Within PBEsol on r2SCAN geometries, an Mo atom inserted into amorphous GeSe (average of the lowest-energy sites of the cells) (remark: not checked against measurements; a learned potential made the glass; inside a band) is found to have a transition level above valence band (+6/+5) of -0.42 eV and a transition level above valence band (+5/+2) of -0.22 eV.
A C interstitial next to a substitutional Cl impurity at the C site (C(i)–Cl(C)) in 4H-silicon carbide (at the h site of C, total magnetic moment 1 μ_B for q = 0 and 0 μ_B for q = -1) was studied in HSE06 (remark: it has rearranged away from the named sites), where its transition level above valence band (0/-1) equals 2.91 eV and its transition level below conduction band (0/-1) equals 0.23 eV.
Within HSE06, an O interstitial next to a substitutional Y impurity at the Al site (O(i)–Y(Al)) in α-aluminium oxide [R-3c, #167] (most favourable atomic arrangement for each defect charge) (remark: not checked against measurements) is found to have a transition level above valence band (+1/0) of 1.20 eV, a pressure coefficient of the transition level's height above the valence band (+1/0) of 6 meV/GPa and a pressure coefficient of the transition level's depth below the conduction band (+1/0) of 45 meV/GPa.
Within HSE06, a substitutional N impurity at the O site next to a substitutional N impurity at the O site (NO–NO) in baddeleyite-type hafnium dioxide (most favourable atomic arrangement for each defect charge) (remark: not checked against measurements) is found to have a transition level above valence band (+4/+3) of 1.35 eV.
Within r2SCAN, a substitutional In dopant next to a substitutional In dopant (InSi–InSi) in silicon (M_tot = 0 μ_B at q = 0, M_tot = 1 μ_B at q = -1) (remark: this method missed its lab check) is found to have a transition level above valence band (0/-1) of 0.56 eV and a transition level below conduction band (0/-1) of 0.21 eV.
Antisite Zn on the Ga sublattice next to a substitutional W impurity at the In site (ZnGa–WIn) in monoclinic IGZO [P2/m, #10] (cation-ordered structure, In site coordinated by 6 O, average distance 2.19 Å, total magnetic moment 0 μB for q = +2 and 1 μB for q = +1) was studied in HSE06, where its transition level above valence band (+2/+1) equals 2.38 eV and its transition level below conduction band (+2/+1) equals 0.64 eV.
Interstitial Pt (Pt(i)) in HZO [Cmmm, #65] was studied in HSE06 (remark: a lower state may be missing; spin-orbit coupling matters here, and is left out; less sure for a partly filled d or f shell; the carriers may be the host's own; a charge may not be stable; the host's gap may be too narrow; this method missed its lab check), where its transition level above valence band (-2/-4) equals 4.91 eV and its transition level below conduction band (-2/-4) equals 0.45 eV.
interstitial Sn in a-SiCN:H with 21 at.% H (average of the lowest-energy sites of the cells) was studied in DD-PBE0 on r2SCAN geometries (remark: not checked against measurements; the glass is a bond-switching model; the guest binds to a flaw of the glass in some cells), where its transition level above valence band (+2/0) equals 1.85 eV.
A substitutional Zn impurity at the Ga site next to a substitutional Li impurity at the Ga site (ZnGa–LiGa) in gallium(III) nitride (most favourable atomic arrangement for each defect charge) was studied in HSE06 (remark: the pair may not be bound; not checked against measurements), where its transition level above valence band (-2/-3) equals 2.04 eV, its pressure coefficient of the transition level's height above the valence band (-2/-3) equals 3 meV/GPa and its pressure coefficient of the transition level's depth below the conduction band (-2/-3) equals 35 meV/GPa.
Within DD-r2SCAN, the Ga vacancy next to a substitutional S impurity at the O site (VGa–SO) in β-gallia [C2/m, #12] (Ga site with 4 O neighbours at a mean 1.84 Å and O site with 3 Ga neighbours at a mean 1.87 Å, magnetic moment 0 μ_B at q = +3 and 1 μ_B at q = +2) (remark: it has rearranged away from the named sites; the same atoms are lower as another defect; one charge is never the lowest (negative U)) is found to have a transition level above valence band (+3/+2) of 4.11 eV and a transition level below conduction band (+3/+2) of 1.44 eV.
Interstitial W in cubic La2O3 [Ia-3] was studied in DD-RSH-CAM (remark: a lower state may be missing; spin-orbit coupling matters here, and is left out; less sure for a partly filled d or f shell; r2SCAN misplaces the host's 4f levels; the host's gap may be too wide; this method missed its lab check), where its transition level above valence band (+1/0) equals 5.01 eV and its transition level below conduction band (+1/0) equals 1.21 eV.
Within DD-RSH-CAM, interstitial Mo (Mo(i)) in cubic scandium(III) oxide (remark: a lower state may be missing; less sure for a partly filled d or f shell; the host's gap may be too wide; this method missed its lab check) is found to have a transition level above valence band (+5/+4) of 1.90 eV, a transition level below conduction band (+5/+4) of 5.38 eV, a transition level above valence band (+4/+3) of 2.30 eV, a transition level below conduction band (+4/+3) of 4.98 eV, a transition level above valence band (+1/0) of 5.32 eV and a transition level below conduction band (+1/0) of 1.96 eV.
Within HSE06 + a hydrogenic model with r2SCAN's band mass, a substitutional Li impurity at the Zn site (LiZn) in cubic MgZn7Se8 [F-43m, #216] (ordered-alloy cell, site 4b, Se coordination number 4, mean interatomic distance to these Se atoms 2.47 Å) (remark: the host's gap may be too narrow; not checked against measurements) is found to have a transition level above valence band (0/-1) of 0.13 eV and a transition level below conduction band (0/-1) of 2.37 eV.
Hf on Al's site in Ga3AlP4 [P-43m] (an ordered alloy) was studied in HSE06 (remark: spin-orbit coupling matters here, and is left out; less sure for a partly filled d or f shell; this method missed its lab check), where its transition level above valence band (+1/0) equals 1.68 eV and its transition level below conduction band (+1/0) equals 0.60 eV.
Within r2SCAN, Ti on Si's site next to a vacancy of N in beta-Si3N4 [P63/m] (in its lowest form at each charge) (remark: not checked against measurements) is found to have a transition level above valence band (+1/0) of 1.32 eV, a pressure coefficient of the transition level's height above the valence band (+1/0) of 5 meV/GPa and a pressure coefficient of the transition level's depth below the conduction band (+1/0) of 10 meV/GPa.
Ca on Bi's site in Aurivillius-phase SrBi2Ta2O9 [Cmc21] was studied in HSE06 (remark: the host's gap is unsure; set by a bond between the host's own atoms, which hardly bind the guest; not checked against measurements), where its transition level above valence band (+1/-1) equals 0.96 eV and its transition level below conduction band (+1/-1) equals 2.80 eV.
Interstitial B (B(i)) in triclinic Ge4SeS3 [P-1, #2] (alloy with an ordered atomic arrangement) was studied in DD-RSH-CAM (remark: a lower state may be missing; this method missed its lab check), where its transition level above valence band (+3/+1) equals 0.42 eV, its transition level below conduction band (+3/+1) equals 1.15 eV, its transition level above valence band (-2/-3) equals 1.14 eV and its transition level below conduction band (-2/-3) equals 0.43 eV.
Within HSE06, a substitutional Mn impurity at the Li site (MnLi) in ferroelectric LN [R3c, #161] (remark: a less sure level; less sure for a partly filled d or f shell; an unsure finite-size correction; a charge may not be stable; the carriers may be the host's own; the host's gap is unsure; this method missed its lab check) is found to have a transition level above valence band (+6/+5) of 0.39 eV and a transition level below conduction band (+6/+5) of 4.74 eV.
A substitutional C impurity at the Ga site (CGa) in luzonite Ga3AlAs4 [P-43m, #215] (alloy with an ordered atomic arrangement) was studied in r2SCAN with HSE06 band edges (remark: this method missed its lab check), where its transition level above valence band (+1/0) equals 1.06 eV, its transition level below conduction band (+1/0) equals 0.61 eV, its transition level above valence band (0/-1) equals 1.38 eV and its transition level below conduction band (0/-1) equals 0.30 eV.
The P vacancy next to a substitutional Zn impurity at the Ga site (VP–ZnGa) in gallium(III) phosphide (most favourable atomic arrangement for each defect charge) was studied in HSE06 (remark: not checked against measurements), where its transition level above valence band (0/-1) equals 1.56 eV, its pressure coefficient of the transition level's height above the valence band (0/-1) equals -27 meV/GPa and its pressure coefficient of the transition level's depth below the conduction band (0/-1) equals 7 meV/GPa.
A substitutional Li impurity at the Al site (LiAl) in aluminum nitride (M_tot = 2 μ_B at q = 0, M_tot = 1 μ_B at q = -1) was studied in HISS (remark: this method missed its lab check), where its transition level above valence band (0/-1) equals 1.56 eV and its transition level below conduction band (0/-1) equals 5.06 eV.
Within r2SCAN, Mg on Ga's site next to O on As's site in zinc-blende GaAs [F-43m] (in its lowest form at each charge) (remark: one charge would lose its carrier to a band) is found to have a transition level above valence band (-1/-2) of 1.02 eV, a pressure coefficient of the transition level's height above the valence band (-1/-2) of -10 meV/GPa and a pressure coefficient of the transition level's depth below the conduction band (-1/-2) of 121 meV/GPa.
Interstitial Ag (Ag(i)) in ordered inverse spinel zinc orthostannate [P4122, #91] was studied in r2SCAN with HSE06 band edges (remark: a lower state may be missing; less sure for a partly filled d or f shell; a charge may not be stable; an unsure finite-size correction; the carriers may be the host's own; the host's gap may be too narrow; the guest may have taken a host atom's site), where its transition level above valence band (+4/+3) equals 0.25 eV and its transition level below conduction band (+4/+3) equals 3.02 eV.
Within DD-r2SCAN, a substitutional Sb impurity at the Ga site (SbGa) in CuAu-I ordered InGaAs2 [P-4m2, #115] (ordered alloy, lowest-energy configuration for each charge state) (remark: not checked against measurements) is found to have a transition level above valence band (+2/+1) of 0.44 eV, a pressure coefficient of the transition level's height above the valence band (+2/+1) of 10 meV/GPa and a pressure coefficient of the transition level's depth below the conduction band (+2/+1) of 89 meV/GPa.
Interstitial Ti in HfSiO4 [I41/amd] was studied in HSE06 (remark: a lower state may be missing; less sure for a partly filled d or f shell; the host's gap may be too narrow; this method missed its lab check), where its transition level above valence band (+4/+3) equals 2.06 eV, its transition level below conduction band (+4/+3) equals 5.19 eV, its transition level above valence band (+3/+2) equals 3.40 eV, its transition level below conduction band (+3/+2) equals 3.85 eV, its transition level above valence band (+2/+1) equals 4.89 eV and its transition level below conduction band (+2/+1) equals 2.36 eV.
an extra La atom in amorphous SiO2 of low density (mean over cells' lowest sites) was studied in DD-PBE0 on r2SCAN geometries (remark: not checked against measurements; the glass is a bond-switching model), where its transition level above valence band (+2/+1) equals 5.14 eV and its transition level above valence band (+1/0) equals 8.10 eV.
A substitutional Mn impurity at the Ti site (MnTi) in tetragonal strontium titanium oxide [I4/mcm, #140] (M_tot = 3 μ_B at q = 0, M_tot = 4 μ_B at q = -1) was studied in HSE06 (remark: depends on the cell's size; may include a distortion of the host itself), where its transition level above valence band (0/-1) equals 2.11 eV and its transition level below conduction band (0/-1) equals 1.24 eV.
Ni on Ga's site in CuAu-ordered GaAlAs2 [P-4m2] (an ordered alloy) was studied in DD-RSH-CAM (remark: may be too deep; less sure for a partly filled d or f shell; this method missed its lab check), where its transition level above valence band (0/-1) equals 0.29 eV and its transition level below conduction band (0/-1) equals 1.72 eV.
Mn on Ti's site in anatase TiO2 [I41/amd] (net spin 3 μB at charge 0 and 4 μB at charge -1) was studied in HSE06, where its transition level above valence band (0/-1) equals 2.29 eV and its transition level below conduction band (0/-1) equals 1.39 eV.
Al on C's site next to S on C's site in C [Fd-3m] (in its lowest form at each charge) was studied in r2SCAN, where its transition level above valence band (0/-1) equals 3.96 eV, its pressure coefficient of the transition level's height above the valence band (0/-1) equals 6 meV/GPa and its pressure coefficient of the transition level's depth below the conduction band (0/-1) equals -1 meV/GPa.
A substitutional Ni impurity at the Ge site (NiGe) in rutile germanium oxide [P42/mnm, #136] was studied in DD-RSH-CAM (remark: less sure for a partly filled d or f shell; the host's gap may be too wide; this method missed its lab check), where its transition level above valence band (+2/+1) equals 0.65 eV, its transition level below conduction band (+2/+1) equals 4.55 eV, its transition level above valence band (+1/-1) equals 1.02 eV, its transition level below conduction band (+1/-1) equals 4.17 eV, its transition level above valence band (-1/-2) equals 2.83 eV and its transition level below conduction band (-1/-2) equals 2.37 eV.
Within r2SCAN with HSE06 band edges, Be on Zr's site in monoclinic ZrO2 [P21/c] (remark: the host's gap may be too narrow; the carriers probably lie mostly on the host's atoms) is found to have a transition level above valence band (+2/+1) of 1.00 eV.